DFT results

harmonic transition-state theory on rev-vdW-DF2 gives Al–N(CH3)2 bond cleavage in Al(N(CH3)2)2Cl* giving Al(N(CH3)2)Cl* + N(CH3)2* on the Al termination of Ni2Al3(10-11) (remark: this method missed its lab check on barriers) a log10 of the forward rate constant in s⁻¹ (200 °C) of 4.1, a log10 of the forward rate constant in s⁻¹ (300 °C) of 5.7, a log10 of the forward rate constant in s⁻¹ (400 °C) of 6.9, a log10 of the backward rate constant in s⁻¹ (300 °C, per site at unit coverages) of 6.6 and a log10 of the reaction probability per collision from the gas (300 °C) of 0.0. LC-ωPBE + transition-state theory with a kT/h prefactor predicts that threefold-coordinated C with one dangling bond and three C neighbours, near the SiO2/diamond(111) interface (0.7 Å into the diamond from interface 1, total charge 0, reaction: C• + H2O → C-OH + H) (remark: one path at one site in one model; not checked against measurements) has a log10 of the zero-point-corrected forward rate per second (at 125 °C) of -28.0, a log10 of the zero-point-corrected forward rate per second (at 400 °C) of -11.0, a log10 of the zero-point-corrected reverse rate per second (at 125 °C) of -1.1 and a log10 of the zero-point-corrected reverse rate per second (at 400 °C) of 4.8. HSE predicts that an interstitial platinum atom in corundum (Al2O3) (charge -1, spin 1/2, about C1 symmetry, nucleus: Al with 5 O at 1.84 to 1.94 Å, 2.29 Å from the atom with the most spin) (remark: this charge is never the stable one) has a quadrupole coupling eQVzz/h of ²⁷Al of -11.6 MHz, a field-gradient asymmetry η of 0.21, a net spin on the atom (in its Voronoi cell) of 0.071 electrons, a net s spin on the atom (in its PAW sphere) of 0.019 electrons, a net p spin on the atom (in its PAW sphere) of 0.020 electrons and a net d spin on the atom (in its PAW sphere) of 0.008 electrons. r2SCAN+rVV10 predicts that Ni_3 on clean TaC(100) (lowest-energy isomer identified, without surface reaction) (remark: this method missed its lab check) has a binding energy per atom against isolated adatoms (positive if bound) of 0.68 eV, an energy to detach one atom as an isolated adatom of 0.94 eV, an energy per atom relative to the bulk metal of 0.77 eV and a binding energy per atom against free atoms (positive if bound) of 4.08 eV.